Mg4As3P5 in P1 by DFT-PBEsol -> mean electronic dielectric constant ε∞ 8.342, polarization-averaged long-wavelength refractive index 2.888
tetragonal Y2GeMoO8 in I-4 by DFT-PBEsol -> mean electronic dielectric constant ε∞ 4.830, polarization-averaged long-wavelength refractive index 2.198
Mg4As7P in P1 by DFT-PBEsol -> mean electronic dielectric constant ε∞ 9.158, polarization-averaged long-wavelength refractive index 3.026
monoclinic HfAg3F7 in Cm by DFT-r2SCAN -> mean electronic dielectric constant ε∞ 2.912, polarization-averaged long-wavelength refractive index 1.706
monoclinic InAlScYN4 in P2/m by DFT-PBEsol -> mean electronic dielectric constant ε∞ 8.532, polarization-averaged long-wavelength refractive index 2.921
tetragonal PtK2I4 in P4/mmm by DFT-PBEsol (remark: doubtful: differences from other cells or methods may come from unequal k-meshes, smearings or other settings) -> mean electronic dielectric constant ε∞ 3.624
cubic Na4Br3Cl in Pm-3m by DFT-PBEsol -> mean electronic dielectric constant ε∞ 2.840, polarization-averaged long-wavelength refractive index 1.685, extraordinary minus ordinary refractive index 0.000
monoclinic Mg2Si2P3As in C2 by r2SCAN+D4 -> mean electronic dielectric constant ε∞ 7.957, polarization-averaged long-wavelength refractive index 2.821